First-principles data

crystal, symmetry, theory, remark, magnetic moment [μB/atom]
HoGaO3, #185, r²SCAN, 4f moments left out, 0.00